Calculated properties

When cobalt at the magnesium position in tetragonal Mg2Zn3SeS4 in I-4m2, no. 119 is calculated with HSE06, the (0/−) thermodynamic transition level above the valence band edge is 3.23 eV and the (0/−) thermodynamic transition level below the conduction band edge is 0.30 eV.
When the beryllium-sulfur pair (Be_C–S_C) in cubic diamond (carbon) is calculated with HSE06, the (0/−) thermodynamic transition level above the valence band edge is 5.02 eV and the (0/−) thermodynamic transition level below the conduction band edge is 0.28 eV.
We ran r²SCAN+U on a (100)-oriented surface of cubic rubidium nickel fluoride (RbF-terminated, with NiF2 beneath, from the bulk band edges) and found that its CBM depth below vacuum is 0.65 eV.
We ran HSE06 on a random alloy of Ge0.976Hf0.024O2 in P42/mnm and found that its bandgap calculated with spin–orbit coupling (SOC) is 3.74 eV and its calculated bandgap bowing coefficient b is 2.00 eV.
When erbium at the lithium position in rhombohedral Li7TaO6 in R3, no. 146 (at (0, 0, 0) on Wyckoff site 3a, growth optimized to form this defect) is calculated with r²SCAN with HSE06 band edges (remark: further charges may be stable), the formation energy (EF = Eg/2) is -0.31 eV.
We ran r2SCAN on a (001)-oriented surface of monoclinic Y2ZnO4 in C2/m, no. 12 (O-terminated, with Y beneath, from the bulk band edges) and found that its VBM depth below vacuum is 6.29 eV.
We ran r2SCAN on a (001)-oriented surface of orthorhombic CuPtPSe2 in Cmc21, no. 36 (terminated by 2 Se, with Pt beneath) and found that its work function φ is 5.69 eV.
When Ca vacancy in Ca2Ta2O7 in C2/m is calculated with r²SCAN with HSE06 band edges, the unpaired-spin count for q = +3 is 1, the unpaired-spin count for q = +1 is 1, the unpaired-spin count for q = 0 is 0.00, the unpaired-spin count for q = -1 is 1 and the unpaired-spin count for q = -2 is 0.00.
We ran r²SCAN with HSE06 band edges on nitrogen at the oxygen position in zircon lutetium orthovanadate (under the most favorable growth conditions for the defect) and found that its defect formation energy at the valence band maximum (q = +1) is 1.64 eV, its defect formation energy at the valence band maximum (q = 0) is 3.02 eV and its defect formation energy at the valence band maximum (q = -1) is 5.29 eV.
We ran PBE0 on the fluorine-strontium pair (F_O–Sr_Hf) in monoclinic ordered Hf0.5Zr0.5O2 in Pc, no. 7 (ordered arrangement of the alloy atoms) and found that its pair binding energy (energy released on pairing) for F_O (q = +1) + Sr_Hf (q = -2) -> (F_O-Sr_Hf) (q = -1) is 0.78 eV and its pair binding energy (energy released on pairing) for F_O (q = -1) + Sr_Hf (q = -2) -> (F_O-Sr_Hf) (q = -3) is 0.43 eV.
When a (001)-oriented surface of tetragonal LuCoC in P42/mmc, no. 131 (terminated by half a layer of Lu, with CoC beneath) is calculated with r2SCAN, the local magnetic moment of the topmost Co atoms is 1.24 Bohr magnetons.
When carbon at the nitrogen position in hexagonal monosodium phosphoramidate (NaPO3NH3) in P63, no. 173 is calculated with r²SCAN with HSE06 band edges, the PL FWHM (300 K, electron capture, initial charge 0) is 1.50 eV.
When the arsenic-vacancy pair (As_N–V_N) in gallium nitride (GaN) is calculated with r2SCAN, the metastable (3+/2+) thermodynamic transition level above the valence band edge is -0.10 eV and the metastable (2+/+) thermodynamic transition level above the valence band edge is -0.08 eV.
When gold at the germanium position in zinc-blende Ge0.5Si0.5 is calculated with r²SCAN with HSE06 band edges (remark: further charges may be stable), the E_ZPL (electron capture, initial charge 0) is 0.58 eV, the relaxation energy for electron capture in charge state 0 is 0.19 eV, the average phonon energy ⟨ħω⟩ for electron trapping at a defect of charge 0 is 33 meV, the lower bound on the electron–phonon coupling strength (Huang–Rhys S) for electron capture at defect charge 0 is 5.8, the classical activation energy for non-radiative electron capture by a centre of charge 0 is 0.20 eV and the photoluminescence peak energy for radiative recombination of a conduction-band electron with the defect in charge state 0 is 0.39 eV.
When lead at the bismuth position in hexagonal Bi2Si3O9 in P63/m, no. 176 (under the most favorable growth conditions for the defect) is calculated with r²SCAN with HSE06 band edges, the formation energy (EF = Eg/2) is 0.13 eV.
We ran r2SCAN on cubic perovskite CsHgF3 in Pm-3m and found that its hull distance is 0.0 meV atom⁻¹, its energy of cohesion is 2.96 eV/atom, its ρ is 6.72 g/cm^3 and its DFT+SOC formation energy is -2.191 eV/atom.
We ran r²SCAN with HSE06 band edges on a sulfur vacancy in orthorhombic lanthanum disulfide (LaS2) in Pnma, no. 62 (growth environment most conducive to this defect, lattice site 4c (0.39, 0.25, 0.14)) and found that its formation energy (EF = Eg/2) is 0.74 eV.
We ran r2SCAN on a (001)-oriented surface of monoclinic ordered Mg0.5Hg0.5O in C2/c, no. 15 (O-terminated, with MgHg beneath) and found that its surface relaxation Δz of the outer O atoms (relative to the slab center, outward positive) is -0.23 Å.
When sodium at the zinc position in zinc oxide (ZnO) (under the most favorable growth conditions for the defect) is calculated with r²SCAN with HSE06 band edges (remark: further charges may be stable), the formation energy (EF = Eg/2) is 1.03 eV.
We ran HSE06 on a (010)-oriented surface of monoclinic ordered In0.75Al0.25N in Cm, no. 8 (In3AlN4-terminated, with In3AlN4 beneath, from the bulk band edges) and found that its VBM depth below vacuum is 5.76 eV.
We ran r2SCAN on a (100)-oriented surface of tetragonal VGa in P4/mmm, no. 123 (terminated by half a layer of V, with Ga beneath) and found that its tensile surface stress τ averaged over in-plane directions is 0.9 N/m.
When the (110) surface of Rb2PdI6 in Fm-3m (ending in 2 I over Rb2PdI2) is calculated with r²SCAN+rVV10, the tensile surface stress τ averaged over in-plane directions is 0.1 N/m.
We ran r²SCAN+rVV10 with HSE06 band edges on interstitial H in zinc-blende GaSb in F-43m and found that its E_ZPL (hole capture, initial charge 0) is 0.66 eV, its structural relaxation energy after a defect of charge 0 captures a hole is 0.33 eV, its average phonon energy for hole capture in charge state 0 is 123 meV and its classical barrier ΔEb for non-radiative hole capture in the 0 charge state is 0.08 eV.
We ran r²SCAN with HSE06 band edges on P on Si's site in ZrSiO4 in I41/amd (in the growth that favours it most) and found that its defect formation energy at the valence band maximum (q = +1) is -4.02 eV, its defect formation energy at the valence band maximum (q = 0) is 1.44 eV and its defect formation energy at the valence band maximum (q = -1) is 7.23 eV.